{"formula": "[Ru(C6H4O2)3]3− in water", "case": "octahedral, doublet, ligand bound by 6 phenolic O; ligand, in any protonation state: catecholate", "xc": "ωB97M-V/SMD//B3LYP-D4 with no outer waters", "lowest Wiberg bond order from Ru to the ligand's phenolic O": 0.36, "highest Wiberg bond order from Ru to the ligand's phenolic O": 0.45}